Crystal	Space group	Method	Remark	Energy of mixing from HfS2Cl2 and HfTe2Cl2 in the C2/m structure [meV/atom]
monoclinic Cl4 Hf2 S1 Te3	Cm, No. 8	LDA	doubtful: it includes the strain energy of another functional's geometry	-6.413
Hf2TeS3Cl4	Cm	MACE-MPA-0 (machine-learned potential)	doubtful: it includes the strain energy of another functional's geometry	14.88